Computed values

low-density amorphous InGaZnO₄ (5.24 g/cm³), O atom (bonded to 1 Ga and 2 Zn; 3.43 Å from the defect) at an O vacancy (charge 0; the missing O was bonded to 1 In and 3 Zn; nearest metals Zn at 1.8 Å, In at 1.9 Å, Zn at 2.3 Å and Zn at 2.7 Å)
functional: HSE06 on r²SCAN geometries
remark: such values missed their lab check; a learned potential made the glass
¹⁷O quadrupole coupling C_Q (eQV_zz/h): 5.32 MHz